DFT results

| formula | space group | case | functional | remark | result |
|---|---|---|---|---|---|
| Zr2Ni2GeSi | P4mm | - | MACE-MPA-0 (machine-learned potential) | - | formation energy from the elements -0.8 eV atom⁻¹ |
| Ti2CO | R3m, No. 160 | - | HSE12 | - | calculated bandgap 0.0 eV |
| NiAs-type niobium(II) sulfide | - | +2% uniaxial strain along [1-100], other dimensions held | DFT (r2SCAN) | - | mean nearest-neighbour (NN) spacing 2.537 Å; shortest S–neighbor distance in the first coordination shell 2.537 Å; maximum distance from S to its first-shell neighbors 2.542 Å |
| NaInSTe | Cc | - | PET-MAD-S 1.6+D3(BJ) (machine-learned potential) | - | modulus of rigidity (Hill average) 7.03 GPa; Young's modulus (Voigt–Reuss–Hill average) 19.30 GPa; isotropic Poisson ratio (VRH) 0.372; isotropic aggregate V_P 2.933 km/s; transverse elastic wave velocity in the polycrystal 1.323 km/s; elastic Debye temperature θ_D 141.8 K |
| PbCd3Se2Te2 | Amm2, No. 38 | - | DFT (PBEsol) | doubtful | relative permittivity ε_r (electronic contribution, averaged over directions) 10.24; directionally averaged lattice thermal conductivity κ_L at 300 K 0.984 W/mK; directionally averaged lattice thermal conductivity at 300 K without isotope scattering 0.987 W/mK; directionally averaged long-wavelength refractive index 3.201 |
| plattnerite (lead(IV) oxide) | - | +2.4% biaxial strain in the (100) plane, other dimensions held | vdW-DF3-opt1 | - | lowest optical-branch frequency at the BZ center (negative for an imaginary mode) 58.13 cm-1 |
| LaZnAl | C2/m, No. 12 | on the lattice of LaNiAl | AM05 | doubtful: a control may not isolate what it is meant to, or may not be quite as described | density of electronic states g(E) within roughly 0.2 eV on either side of the Fermi level 0.414 states/eV per atom |
| HfTiZn | P4/nmm, No. 129 | - | MS2 | doubtful: it includes the strain energy of another functional's geometry | formation energy from the elements 0.0 eV atom⁻¹ |
| Mg2CdSc6In3 | C2/m, No. 12 | - | DFT (PBEsol) | - | V/N 22 Å^3/atom |
| LaNiRuSi2 | I-4m2, No. 119 | - | DFT (r2SCAN) | - | density 6.908 g/cm³; mean nearest-neighbour (NN) spacing 2.521 Å; a-axis lattice constant 4.035 Å; c 10.48 Å; mean bond length between the Si site and its 4 nearest neighbours 2.356 Å |
| tetragonal perovskite potassium niobium oxide | - | -4.5% uniaxial strain along [001] | DD-RSH-CAM | - | calculated minimum direct band gap 4.439 eV |
| MnAlSn | I4mm, No. 107 | - | DFT-LDA | - | formation energy from the elements 0.1 eV atom⁻¹ |
| Na2BiOF5 | I4mm, No. 107 | - | DFT (r2SCAN) | doubtful | hole effective mass (harmonic mean over directions) 5.392 mₑ |
| Na4AlInI6 | C2/m, No. 12 | - | r²SCAN+SOC | - | V/N 36 Å^3/atom |
| Hf2In2N | R-3m, No. 166 | - | DFT-LDA | - | density of electronic states g(E) within roughly 0.2 eV on either side of the Fermi level 0.386 states/eV per atom |
| Ti3MnFe2 | P4/mmm | at 2 GPa | MGGAC | - | density of electronic states g(E) within roughly 0.2 eV on either side of the Fermi level 0.414 states/eV per atom; DOS spin polarization near E_F -56.50 %; highest spin magnetic moment among all atomic sites 1.294 μB |
| Ga2Al4P3As3 | P3m1 | - | DFT (PBEsol) | - | calculated bandgap 1.1 eV |
| Hf3ZrCN2 | I4mm, No. 107 | - | DFT (PBEsol) | - | bulk resistivity at room temperature 32 μΩ cm |
| Mg2CuAlSe4 | I-42m, No. 121 | -1.5% biaxial strain in the (100) plane | DD-r²SCANH | - | calculated minimum direct band gap 3.293 eV |
| TiPt5P | P4/mmm, No. 123 | - | MACE-MPA-0 (machine-learned potential) | - | C44 50.10 GPa; isotropic Poisson ratio (VRH) 0.360; isotropic aggregate V_P 4.219 km/s; transverse elastic wave velocity in the polycrystal 1.971 km/s; elastic Debye temperature θ_D 265.4 K |
| FePtNi | I4mm, No. 107 | +2.4% biaxial strain in the (110) plane | hybrid DFT (HSE06) | doubtful: it relaxed to a cell whose proportions differ from the given one's by over 8% | magnetic moment 1.6 μB per atom |
| NiCoO2 | R-3m, No. 166 | +3.6% biaxial strain in the (0001) plane, other dimensions held | r²SCAN-L | - | density of electronic states g(E) within roughly 0.2 eV on either side of the Fermi level 0.326 states/eV per atom; mean magnitude of the group velocity on the Fermi surface 2.750 10⁵ m/s; energy difference ΔE with respect to the unstrained lattice 27.42 meV/atom; average in-plane stress (σ_xx + σ_yy)/2 (tensile > 0) 12.37 GPa |
| Ti3MoRu4 | Pmmm | - | DFT (r2SCAN) | - | density 9.221 g/cm³; mean nearest-neighbour (NN) spacing 2.646 Å; a-axis lattice constant 3.051 Å; lattice parameter b 4.356 Å; c 8.726 Å; mean bond length between the Mo site and its 8 nearest neighbours 2.677 Å |
| RuIn2 | P4/mmm, No. 123 | - | DFT (PBEsol) | without LO-TO splitting | highest Γ-point phonon frequency 231 cm-1 |